Simulation summary

[optB88-vdW//rev-vdW-DF2] atomic H adsorbed on Al/Ni-terminated NiAl(110) precovered with 1.2 iPr-dad per nm², 1.64 nm² cell, iPr-dad: 1,4-diisopropyl-1,4-diazabutadiene (remark: the same calculation in rev-vdW-DF2 missed its lab check on clean surfaces; the clean surface's cell may differ in width): change in adsorption energy relative to the clean surface (positive = weaker binding) = 0.01 eV
[r2SCAN+rVV10] β-Si3N4(0001) with 6.0 NH2 and 6.0 NH per nm², band of the rock of NH2 bonded to two Si (one mode per cell) at the reacting site after the step N-H* + MoCl5 → N-MoCl4* + HCl, 1.5 nm² cell (remark: not checked against measurements; other bonds also changed, which the equation doesn't show; the product may have lower forms; less sure, as it couples to atoms that were held): out-of-plane IR intensity per cell = 6.2 km/mol
[RPBE//rev-vdW-DF2] N2H4* → NH2NH* + H* on Cp-precovered Ir(211) (1.6 Cp/nm²), surface cell area 1.82 nm² (remark: not checked against measurements): reaction energy at infinite separation of the adsorbed species = -0.73 eV
[LAK on r2SCAN geometries] amorphous Ga2O3, O atom (bonded to 3 Ga; 3.50 Å from the defect) at an O vacancy (charge +2; the missing O was bonded to 3 Ga; nearest metals Ga at 1.8 Å, Ga at 2.5 Å, Ga at 2.5 Å, Ga at 2.5 Å and Ga at 3.1 Å) (remark: such values missed their lab check; a learned potential made the glass; includes a lasting rearrangement of the glass): ¹⁷O quadrupolar coupling constant C_Q = 3.72 MHz
[HSE06 on r2SCAN geometries] amorphous In-Ga-Zn oxide (In:Ga:Zn = 3:1:1), Zn atom (bonded to 4 O at 1.88 to 2.01 Å), defect-free, quenched sample 6 (remark: such values missed their lab check; a learned potential made the glass): C_Q(⁶⁷Zn) = 20.7 MHz
[RPBE ΔSCF on r2SCAN+rVV10 geometries] bare Cu(110) slab, surface Cu atom (bonded to 7 Cu, and to Zn of the adsorbate; level with the adsorbate-free surface's top heavy atom; one of 4 alike) beside the adsorbed product of the step ZnEt2 → ZnEt* + Et*, adsorption density 0.93 nm⁻² (remark: its lab check passed, but had no case like this; the product may have lower forms): Cu 2p3/2 BE (vs. E_F, one-point calibration to experiment) = 932.55 eV, Cu 2p3/2 core-level shift with respect to the substrate line = -0.26 eV
[DFT (r2SCAN)] HZO (Cmmm), interstitial manganese: d_NN(Mn–O) at q = +4 = 1.85 Å, d_NN(Mn–O) at q = +1 = 1.98 Å, d_NN(Mn–O) at q = -3 = 2.00 Å
[RPBE on rescaled r2SCAN geometries] cubic osmium monosilicide (Pm-3m), freestanding 2.91-nm-thick (110)-oriented thin film, 14-atomic-layer film with current flowing along [1-10] at 300 K (remark: not checked against measurements): ballistic electrical conductance per unit transverse length = 15.5 G₀/nm, ballistic conductance per unit cross-sectional area = 0.410 ×10¹⁵ S/m², ballistic conductance per unit area normalised by its bulk value = 0.853, conductivity relative to bulk at the same constant relaxation time = 0.565